Computed values

Compound & Space group & Case & Method & Remark & Result \\
\hline
bare AlN(10-10) & - & C atom (in C2H6N; bonded to 3 H and N; C-N 1.46 Å) of the adsorbed product of the step Ti(NMe2)4 → Ti(NMe2)3* + NMe2*, coverage 1.08 per nm² & HSE06 ΔSCF on r²SCAN+rVV10 geometries & its lab check passed, but had no case like this; the product may have lower forms & binding energy E_b of the carbon 1s level with respect to the vacuum level of the surface without adsorbates (calibrated to one measured line) 289.90 eV \\
α-Al2O3 & R-3c, rhombohedral & Cu–Ca defect pair (Cu_i–Ca_Al), charge +1, spin 1/2, about C1 symmetry, nucleus: O with 1 Cu at 1.91 Å and 4 Al at 1.91 to 2.10 Å, 1.91 Å from the atom with the most spin & HSE06 hybrid DFT & - & smallest-magnitude principal value of the ¹⁷O hyperfine tensor -22.1 MHz; oxygen-17 hyperfine interaction tensor eigenvalue with the middle absolute value -22.1 MHz; principal component of A(¹⁷O) with the largest absolute value -66.8 MHz; core-polarisation term of the isotropic ¹⁷O HFCC 11.3 MHz \\
bare Rh(111) & - & C atom (in CH3S; bonded to 3 H and S) of reacted MeSH (split into CH3S (on Rh) and H (on Rh)), coverage 1.01 per nm² & PBEsol ΔSCF on r²SCAN+rVV10 geometries & not checked against measurements; other products may be lower & core-level C 1s binding-energy shift (relative to C bonded to 3 H and S in gaseous MeSH, after adding the adsorbate-free surface's work function) -1.39 eV \\
gas-phase protolysis MoO2(acac)2 + HN(CH3)2 → MoO2(N(CH3)2)(acac) + Hacac & - & Hacac: acetylacetone (enol), acac: acetylacetonate & r²SCAN-D4//ωB97X-D3(BJ) & the same calculation in ωB97M-V missed its lab check on transition metals' reaction enthalpies & reaction enthalpy ΔH_r (298 K) 41.0 kJ mol⁻¹ \\